DFT results

TiSi₅C₅Sn (space group P3m1, No. 156) by PET-OMat-S (machine-learned potential) (remark: doubtful: it includes the strain energy of another functional's geometry) -> formation energy -0.1 eV per atom
Sr₃Nb₂SnO₉ (space group P4/mmm, No. 123) by AM05 (remark: doubtful: it includes the strain energy of another functional's geometry) -> formation energy -2.8 eV per atom
Cd2SSe (space group Amm2) by PET-OMAD-S (machine-learned potential) (remark: doubtful: it includes the strain energy of another functional's geometry) -> formation energy -0.4 eV per atom
ordered Sn₀.₅Ge₀.₅S₂ (space group P-42₁m, No. 113) by DFT-PBE -> formation energy 0.0 eV per atom
Ti₂MoAl₅ (space group Pmm2, No. 25) by DFT-PBE (remark: doubtful: it includes the strain energy of another functional's geometry) -> formation energy -0.3 eV per atom
MgSnAs₂ (space group Ima2, No. 46) by DFT-PBE -> formation energy 0.1 eV per atom
GaSe (space group Fm-3m, No. 225) by PBE+D4 -> formation energy -0.4 eV per atom [expt.: GaSe (phase not stated): formation enthalpy = -161.2 kJ/mol, or -0.8354 eV/atom]
NaLaZr2O6 (space group Imm2) by DFT-PBEsol -> formation energy -3.2 eV per atom
HfTaO4 (space group Cmmm) by MACE-MPA-0 (machine-learned potential) -> formation energy -3.2 eV per atom
Sc₂SeTe₂, ultrathin sheet by DFT-PBE -> formation energy -1.3 eV per atom
W₃CrO₁₂ (space group Pmmm, No. 47) by DFT-PBE -> formation energy -1.9 eV per atom
K₄SnS₄ (space group P-43m, No. 215) by DFT-PBE -> formation energy -1.0 eV per atom
ordered Cd₀.₅Hg₀.₅Se₀.₅Te₀.₅ (space group R3m, No. 160) by PET-OMat-S (machine-learned potential) -> formation energy -0.4 eV per atom
K₆ZnTe₄ (space group P6₃mc, No. 186) by SCAN (remark: doubtful: it includes the strain energy of another functional's geometry) -> formation energy -1.1 eV per atom
B19 TiPt by DFT-PBEsol (remark: doubtful: it includes the strain energy of another functional's geometry) -> formation energy -0.9 eV per atom
Au₂Ag (space group P6₃/mmc, No. 194) by DFT-PBEsol -> formation energy 0.0 eV per atom
ScZr2Al (space group Fm-3m) by DFT-PBE -> formation energy -0.1 eV per atom
scheelite LuVO₄ by DFT-PBEsol -> formation energy -3.0 eV per atom
ZnAl₂P₂I₂ (space group P1, No. 1) by DFT-PBE -> formation energy -0.4 eV per atom
ordered Sn₀.₅Ge₀.₅S₀.₅Se₀.₅ (space group Pmc2₁, No. 26) by DFT-PBE (remark: doubtful: it includes the strain energy of another functional's geometry) -> formation energy -0.3 eV per atom
ordered NiGe₀.₂₅Si₀.₇₅ (space group R3, No. 146) by DFT-PBE (remark: doubtful: it includes the strain energy of another functional's geometry) -> formation energy -0.3 eV per atom
LuAlO3 (space group R3m) by DFT-PBEsol (remark: doubtful: it includes the strain energy of another functional's geometry) -> formation energy -3.2 eV per atom
BaNbS₃ (space group P6₃/mmc, No. 194) by r²SCAN+D3(BJ)-ATM (remark: doubtful: it includes the strain energy of another functional's geometry) -> formation energy -1.8 eV per atom
Y₂MnFeO₆ (space group Fm-3m, No. 225) by DFT (LDA) (remark: doubtful: it includes the strain energy of another functional's geometry) -> formation energy -2.7 eV per atom
Pb₂CGe (space group P-4m2, No. 115) by optB88-vdW -> formation energy 1.0 eV per atom
Li₂AgAl (space group F-43m, No. 216) by DFT-PBEsol -> formation energy -0.3 eV per atom
NaBiO₃ (space group R3c, No. 161), started as Cc by LAK (remark: doubtful: it includes the strain energy of another functional's geometry) -> formation energy -1.3 eV per atom
Pb₂TaTiO₆ (space group Fm-3m, No. 225) by DFT-PBEsol -> formation energy -2.3 eV per atom
Ga₅AlP₃Sb₃ (space group R3, No. 146) by DFT-PBE -> formation energy -0.2 eV per atom
SbTaC₂ (space group P3m1, No. 156) by DFT-PBE -> formation energy 0.6 eV per atom
Zn₂SbI (space group P-6m2, No. 187) by PET-OMAD-S (machine-learned potential) -> formation energy -0.1 eV per atom
InBNAs (space group P-6m2) by PBE+D3(BJ) -> formation energy 0.5 eV per atom